We ran the study of adsorption in HSE06+D4 (starting from r2SCAN's structures) on the (100) face of orthorhombic Cu2SiS3 (space group #44) (remark: at this coverage) and found that its HSE06-D4 adsorption energy of OH is -0.87 eV and its HSE06+D4 adsorption energy difference ΔE_O* − ΔE_OH* is 2.31 eV.
When the (10-12) surface of Ti3N2H (space group P-3m1) is calculated with the study of adsorption in HSE06+D4 (starting from r2SCAN's structures), the HSE06-D4 adsorption energy of OH is -2.01 eV, the adsorption energy ΔE_Cl calculated with HSE06+D4 is -2.65 eV and the HSE06+D4 adsorption energy difference ΔE_Cl* − ΔE_OH* is -0.64 eV.
When the (100) face of cubic NiO (space group #225) (slab: large) is calculated with the study of adsorption in HSE06+D4 (starting from r2SCAN's structures), the HSE06-D4 adsorption energy of OH is 1.83 eV.
We ran the study of adsorption in HSE06+D4 (starting from r2SCAN+rVV10's structures) on the (10-10) face of hexagonal Ta3Se4 (space group #176) and found that its HSE06-D4 adsorption energy of OH is -2.62 eV, its adsorption energy ΔE_O calculated with HSE06+D4 is -2.67 eV and its HSE06+D4 adsorption energy difference ΔE_O* − ΔE_OH* is -0.05 eV.
When the (010) face of orthorhombic Ti2NdLiO6 (space group #26) is calculated with the study of adsorption in HSE06+D4 (starting from r2SCAN's structures), the HSE06-D4 adsorption energy of OH is 1.18 eV.
When the (001) face of monoclinic Zn2Te3O8 (space group #15) is calculated with the study of adsorption in HSE06+D4 (starting from r2SCAN's structures), the HSE06-D4 adsorption energy of OH is 2.04 eV.
We ran the study of adsorption in HSE06+D4 (starting from r2SCAN's structures) on the (010) face of orthorhombic BiMg2O6As (space group #63) and found that its HSE06-D4 adsorption energy of OH is 1.28 eV.
When the (110) face of tetragonal TiAlN2 (space group #123) is calculated with the study of adsorption in HSE06+D4 (starting from r2SCAN's structures), the HSE06-D4 adsorption energy of OH is -1.698 eV.
We ran the study of adsorption in HSE06+D4 (starting from r2SCAN's structures) on the (001) surface of ZnNi9O10 (space group P-1) and found that its HSE06-D4 adsorption energy of OH is -0.563 eV.
We ran the study of adsorption in HSE06+D4 (starting from r2SCAN's structures) on the (101) face of weberite-type TaLa3O7 (space group #63) and found that its HSE06-D4 adsorption energy of OH is 0.79 eV.
We ran the study of adsorption in HSE06+D4 (starting from r2SCAN's structures) on the (011) face of orthorhombic PbNiMg4 (space group #71) and found that its HSE06-D4 adsorption energy of OH is -1.73 eV, its adsorption energy ΔE_Cl calculated with HSE06+D4 is -2.26 eV and its HSE06+D4 adsorption energy difference ΔE_Cl* − ΔE_OH* is -0.53 eV.
When the (001) face of triclinic V2Ca2O7 (space group #2) is calculated with the study of adsorption in HSE06+D4 (starting from r2SCAN's structures), the HSE06-D4 adsorption energy of OH is 2.19 eV.
We ran the study of adsorption in HSE06+D4 (starting from r2SCAN's structures) on the (100) face of orthorhombic Ta2Ba2O7 (space group #63) and found that its HSE06-D4 adsorption energy of OH is 0.98 eV.
We ran the study of adsorption in HSE06+D4 (starting from r2SCAN's structures) on the (010) face of WBaO4-II and found that its HSE06-D4 adsorption energy of OH is 1.88 eV.
We ran the study of adsorption in HSE06+D4 (starting from r2SCAN's structures) on the (001) face of monoclinic TaGaO4 (space group #12) and found that its HSE06-D4 adsorption energy of OH is 1.93 eV.
We ran the study of adsorption in HSE06+D4 (starting from r2SCAN's structures) on the (001) face of tetragonal Sn4CaLi2 (space group #139) and found that its HSE06-D4 adsorption energy of OH is -1.28 eV, its adsorption energy ΔE_O calculated with HSE06+D4 is -0.27 eV and its HSE06+D4 adsorption energy difference ΔE_O* − ΔE_OH* is 1.01 eV.
We ran the study of adsorption in HSE06+D4 (starting from r2SCAN's structures) on the (0001) face of rhombohedral W3Lu2Ba6O18 (space group #166) and found that its HSE06-D4 adsorption energy of OH is 2.24 eV.
When the (110) surface of PrMnO4 (space group P21/c) (slab: large) is calculated with the study of adsorption in HSE06+D4 (starting from r2SCAN's structures), the HSE06-D4 adsorption energy of OH is 2.041 eV.
When the (110) face of tetragonal NiLiSbO4 (space group #91) (slab: large) is calculated with the study of adsorption in HSE06+D4 (starting from r2SCAN's structures), the HSE06-D4 adsorption energy of OH is 0.58 eV.
We ran the study of adsorption in HSE06+D4 (starting from r2SCAN+rVV10's structures) on the (110) face of tetragonal Al2GeS (space group #122) (slab: large) and found that its HSE06-D4 adsorption energy of OH is -1.26 eV, its HSE06-D4 adsorption energy of H2O is -1.41 eV and its HSE06-D4 relative adsorption energy ΔΔE_ads(OH − H2O) is 0.15 eV.
When the (010) face of orthorhombic U3LiO8 (space group #38) is calculated with the study of adsorption in HSE06+D4 (starting from r2SCAN's structures), the HSE06-D4 adsorption energy of OH is -0.40 eV.
When the (011) surface of Ni6MnO8 (space group Cmmm) (slab: large) is calculated with the study of adsorption in HSE06+D4 (starting from r2SCAN's structures), the HSE06-D4 adsorption energy of OH is 0.721 eV.
We ran the study of adsorption in HSE06+D4 (starting from r2SCAN's structures) on the (20-1) face of monoclinic V2CaO6 (space group #12) and found that its HSE06-D4 adsorption energy of OH is 2.25 eV.
We ran the study of adsorption in HSE06+D4 (starting from r2SCAN's structures) on the (10-12) face of trigonal ZnMg2O3 (space group #164) and found that its HSE06-D4 adsorption energy of OH is 2.02 eV.
When the (110) face of tetragonal SnTiO3 (space group #87) is calculated with the study of adsorption in HSE06+D4 (starting from r2SCAN's structures), the HSE06-D4 adsorption energy of OH is 1.071 eV.
When the (010) surface of Zr2CuGe4 (space group Cmcm) (slab: large) is calculated with the study of adsorption in HSE06+D4 (starting from r2SCAN's structures), the HSE06-D4 adsorption energy of OH is -0.222 eV.
We ran the study of adsorption in HSE06+D4 (starting from r2SCAN's structures) on the (101) face of paramontroseite VO2 and found that its HSE06-D4 adsorption energy of OH is 0.11 eV.
We ran the study of adsorption in HSE06+D4 (starting from r2SCAN's structures) on the (010) surface of In2Mo3O12 (space group Pbcn) and found that its HSE06-D4 adsorption energy of OH is 2.14 eV.
We ran the study of adsorption in HSE06+D4 (starting from r2SCAN's structures) on the (001) face of triclinic Mo2K2O7 (space group #2) and found that its HSE06-D4 adsorption energy of OH is 2.82 eV.
We ran the study of adsorption in HSE06+D4 (starting from r2SCAN's structures) on the (110) face of cubic SnTa6Sb (space group #200) and found that its HSE06-D4 adsorption energy of OH is -2.737 eV.
We ran the study of adsorption in HSE06+D4 (starting from r2SCAN's structures) on the (100) face of orthorhombic Mo3Al2O12 (space group #60) and found that its HSE06-D4 adsorption energy of OH is 2.24 eV.
We ran the study of adsorption in HSE06+D4 (starting from r2SCAN's structures) on the (001) surface of ZrGeO4 (space group I41/a) and found that its HSE06-D4 adsorption energy of OH is 1.96 eV.